Computed values

A Ge substitutional on Si (Ge_Si) (site 4 of 4) in ZrTiSi₄ (Amm2, No. 38) (1 out of 20) was studied in PBEsol, where its D(E) averaged from about 0.4 eV below to about 0.4 eV above EF equals 0.290 states/eV per atom.

Within r2SCAN, the (001) surface of CoNi₂Si₆ (Immm, No. 71) (22.9 Å thick) is found to have a D(E) averaged from about 0.2 eV below to about 0.2 eV above EF of 0.155 states/eV per atom.

Within PBE, the (010) surface of SiC (Cm) (7.0 Å film) is found to have a D(E) averaged from about 0.2 eV below to about 0.2 eV above EF of 0.178 states/eV per atom.

IrCu (R-3m) was studied in r2SCAN, where its length of lattice vector a equals 2.680 angstrom, its c-axis length equals 12.70 angstrom, its crystal density equals 16.14 g/cm^3, its avg. NN distance rNN equals 2.621 angstrom and its shortest nearest-neighbor distance equals 2.621 angstrom.

Within HSE06@PBE, KLaHf₂O₆ (I-42m, No. 121) (remark: doubtful) is found to have a calculated direct gap Eg,dir of 6.012 eV.

Within PBE, a neutral P vacancy (site 1 of 2) in In4P2AsSb (R3m) (32-atom cell) (remark: doubtful: the moment doesn't fit the electron count, so bands are partly filled on this k-mesh) is found to have a calculated E_LUMO − E_HOMO of 0.000 eV.

H4MnO2Br2 (C2/m) was studied in revTPSS (remark: not the ground state; doubtful: it includes the strain energy of another functional's geometry), where its formation energy per atom equals -0.9 eV atom⁻¹.

Within r²SCAN+rVV10, the (11-20) surface of SnGe3 (R3m) (8.3 Å film, hydrogen-capped) is found to have a CBM depth below vacuum of 3.6 eV.